Calculated properties

Compound, Symmetry, Theory, Result
CuMg14ZnO16, Pmmm, r2SCAN+U, average QTAIM atomic volume of Cu 8.7 Å^3; average QTAIM atomic volume of Mg 4.5 Å^3; average QTAIM atomic volume of Zn 8.6 Å^3; average QTAIM atomic volume of O 13.7 Å^3
rhombohedral Mg3 Sr1, "R-3m, No. 166", r2SCAN, electronic density of states at the Fermi level N(EF) 0.65 per eV per atom